{"formula": "α-cristobalite SiO2(101) with 2.4 OSiMe3 and 2.4 OH per nm²", "case": "C atom (in a molecule with no bond to the surface; bonded to 2 N) of intact adsorbed 1,3-dimethylimidazol-2-ylidene, coverage 0.61 per nm²", "xc": "r²SCAN+rVV10", "remark": "one of several forms of this termination", "r(C-N) [Å]": 1.35, "height above the topmost non-hydrogen atom of the adsorbate-free surface [Å]": -1.1}